Simulation summary

According to PBEsol, ScVGaAs (Pmn21) (at p = 4 GPa) has a lattice parameter a of 3.690 Å, a b-axis lattice constant of 6.632 Å, a c-axis lattice parameter of 5.110 Å, a crystal density of 6.388 g cm⁻³, a mean nearest-neighbour distance of 2.532 Å and a shortest As nearest-neighbour distance of 2.529 Å.